Simulation summary

compound & space group & functional & remark & energy of formation [eV per atom] \\
\hline
LiHg2TlSe3S & Cm & PET-MAD-S 1.6 (machine-learned potential) & - & -0.51 \\
BiGa2SbO8 & Immm, orthorhombic & MACE-MPA-0 (machine-learned potential) & - & -1.56 \\
Ti2W2CN & I-4m2 & TM & doubtful: it includes the strain energy of another functional's geometry & -0.60 \\
LaAgZn2 intermetallic & Fm-3m, cubic & DFT (PBEsol) & - & -0.25 \\
ordered Hf0.75Ti0.25C & I4/mmm, tetragonal & r2SCAN meta-GGA & - & -1.07 \\
Cd2Zn3S2Te3 & R3m & vdW-DF3-opt2 & doubtful: it includes the strain energy of another functional's geometry & -0.49 \\
RbLiCdTe2 (rubidium lithium cadmium telluride) & I-4m2, tetragonal & optPBE-vdW & - & -0.92 \\
LiRu2B2 (lithium ruthenium boride) & P4/mbm, tetragonal & AM05 & - & -0.34 \\
Zr2PdCu3Al2 intermetallic & P3m1, trigonal & HSE06 hybrid DFT & - & -0.52 \\
MnBa2TeO6 & Fm-3m, cubic & vdW-DF2 & not the ground state & -2.26 \\
ZrGaZn2 intermetallic & I4/mmm, tetragonal & DFT (PBEsol) & - & -0.25 \\
BaMgAg2Ga & Imm2 & r2SCAN meta-GGA & - & -0.25 \\
Ru5Pt intermetallic & P-6m2, hexagonal & DFT (PBEsol) & - & 0.01 \\
Sr2HfZrO6 & Pm & DFT-LDA & doubtful: it includes the strain energy of another functional's geometry & -3.57 \\
CaScTaCu2 intermetallic & I-4m2, tetragonal & rSCAN & - & 0.26 \\
ScAgGa intermetallic & Imm2, orthorhombic & HSE06 hybrid DFT & - & -0.49 \\
Pb2SrO2Cl2 & C2/m, monoclinic & r2SCAN meta-GGA & doubtful: it includes the strain energy of another functional's geometry & -1.92 \\
ScZrCu2 intermetallic & P4mm, tetragonal & r2SCAN+SOC & - & -0.12 \\
CaMgBiCl & R-3m & vdW-DF3-opt1 & - & -1.37 \\
MgPb2SnTe4 (magnesium lead tin telluride) & P2/m, monoclinic & r2SCAN+rVV10 & - & -0.55 \\
Zr3Mo3N4 (zirconium molybdenum nitride) & R32, rhombohedral & SG4 & - & -0.99 \\
ordered Hg0.75Mg0.25S & P-43m, cubic & DFT (PBEsol) & - & -0.50 \\
Pt2GeSi & Pmn21 & HSE06 hybrid DFT & doubtful: it includes the strain energy of another functional's geometry & -0.70 \\
ZrHfTiO (zirconium hafnium titanium oxide) & Immm, orthorhombic & vdW-DF2 & - & -1.48 \\
MgGeSe2 & P63mc & r2SCAN+rVV10 & - & -0.68 \\
WTiCN & Amm2, orthorhombic & DFT (PBEsol) & - & -0.76 \\
Ti3TaGa2C2 (titanium tantalum gallium carbide) & P3m1, trigonal & r2SCAN+D3(BJ)-ATM+SOC & - & -0.85 \\
SrThCl6 (strontium thorium chloride) & R-3, rhombohedral & SG4 & - & -2.20 \\
HfTi2InB & P4/mmm & r2SCAN+SOC & - & -0.46 \\
PbSi6C2Ge5 & R3m & r2SCAN+rVV10 & - & 0.32 \\
ordered YTe0.75Se1.25 & Fmm2, orthorhombic & r2SCAN meta-GGA & - & -1.60 \\
PdInSn & Ima2 & DFT (PBEsol) & - & -0.44 \\